Computed values

bare Ir(111), ordered monolayer of the phosphonic acid C11H25O4P (R-PO(OH)2 → RPO3H* + ½ H2, R = 11-hydroxyundecyl), 5.24 molecules per nm², 1 per cell by optB88-vdW on rev-vdW-DF2 geometries (remark: not checked against measurements; noisy by about 0.05 eV) → work function of the surface without the monolayer 5.77 eV
pristine (111) facet of Al, ordered monolayer of the phosphonic acid C18H39O3P (R-PO(OH)2 → RPO3H* + ½ H2, R = octadecyl), areal density 4.84 nm⁻², 1-molecule supercell by BEEF-vdW on rev-vdW-DF2 geometries (remark: not checked against measurements) → work function of the surface without the monolayer 4.32 eV